First-principles data

* MnPtAl [P63/mmc, hexagonal]: r2SCAN+DMFT at 600 K with a fixed double counting, paramagnetic, with an assumed rate for phonons thermopower at 600 K from DMFT 18 uV/K